Computed values

P21/c La2SiO5(10-1) on Pnnm RuSb2(010); r2SCAN+rVV10; ideal work of separation (W_sep): 0.578 J m-2; shortest interatomic distance across the interface: 2.02 Å; interfacial dipole energy: -1.01 eV
C49 ZrSi₂(010) on cubic Li₃Sb(100); r2SCAN+rVV10; shortest interatomic distance across the interface: 2.42 Å; interfacial dipole energy: 2.23 eV
La₈Ir₅Ag [I-4]; DFT (r2SCAN); V/N: 26.7 Å³ per atom
a-SiO₂/a-HfO₂ (oxide layer: 75% Sn + 25% Po); DFT (r2SCAN) (remark: a learned potential made the glass); added thickness: 2.93 Å; energy relative to the crystalline oxide, normalised per cation: 0.571 eV
face-centered cubic Ag(100)/anti-bixbyite Mg₃P₂(110) stack; r2SCAN+rVV10 with HSE06 band edges (remark: this method failed a lab check: a barrier's change between two metals on one substrate); electron Schottky barrier: 0.662 eV; hole Schottky barrier: 1.57 eV
cubic InP(110) with a rhombohedral KLuS₂(10-14) overlayer; r2SCAN+rVV10 with HSE06 band edges; ΔE_v (KLuS₂ relative to InP): -0.767 eV; ΔE_c (KLuS₂ relative to InP): 1.13 eV
F-43m TiPtSn(110) on F-43m GaSb(110); r2SCAN+rVV10; ideal work of separation (W_sep): 2.30 J m-2; shortest interatomic distance across the interface: 2.65 Å; interfacial dipole energy: 0.345 eV
tetragonal Ti₅Te₄(110) on tetragonal MnIr(110); r2SCAN+rVV10; ideal work of separation (W_sep): 2.22 J m-2; shortest interatomic distance across the interface: 2.51 Å; contact potential difference Φ(Ti₅Te₄) − Φ(MnIr): -1.00 eV
hexagonal NbSe₂(0001) on half-Heusler YNiSb(110); r2SCAN+rVV10 (remark: this method failed a lab check: work of separation); ideal work of separation (W_sep): 1.26 J m-2
cubic GaAs(111)A with a cubic SnTe(111) overlayer, lattice match 3; r2SCAN+rVV10 with HSE06 band edges; ΔE_v (SnTe relative to GaAs): 0.403 eV; ΔE_c (SnTe relative to GaAs): -0.648 eV
rhombohedral GeSb₂Te₄(0001) with a perovskite GdScO₃(110) overlayer; r2SCAN+rVV10 with HSE06 band edges (remark: 4f levels left out); ΔE_v (GdScO₃ relative to GeSb₂Te₄): -1.75 eV; ΔE_c (GdScO₃ relative to GeSb₂Te₄): 4.31 eV
hexagonal MoSe₂(0001) on hexagonal WSe₂(0001), lattice match 2; r2SCAN+rVV10; ideal work of separation (W_sep): 0.321 J m-2; shortest interatomic distance across the interface: 3.52 Å; interfacial dipole energy: 0.0307 eV